| formula | space group | case | method | result |
|---|---|---|---|---|
| tetragonal CrFe2Ni | I4/mmm | - | r2SCAN + SOC | chromium orbital moment m_orb for S ∥ c -0.001 μB; iron orbital moment m_orb for S ∥ c 0.052 μB; orbital magnetic moment of chromium with spins along the a axis -0.010 μB; orbital magnetic moment of iron with spins along the a axis 0.048 μB |
| ZnSb2O4 | P42/mbc | Sn on Sb's site, in the growth that favours it most | r2SCAN with HSE06 band edges | defect formation energy of the +1 charge state for EF at the valence band edge 0.83 eV |
| orthorhombic Mg3IrPd2 | Cmmm | - | DFT-r2SCAN | Ir-site Vzz 2.83 ×10²¹ V/m²; quadrupole asymmetry parameter for iridium 0.13; absolute value of the nuclear quadrupole coupling constant of iridium 55.9 MHz; highest pure quadrupole resonance frequency of iridium 28.0 MHz |
| orthorhombic CdZn3Se4 | Amm2 | substitutional Gd on the Cd site (Gd_Cd), in the growth that favours it most | r2SCAN+rVV10 with HSE06 band edges | defect formation energy of the +1 charge state for EF at the valence band edge 0.18 eV; defect formation energy of the 0 charge state for EF at the valence band edge 2.19 eV |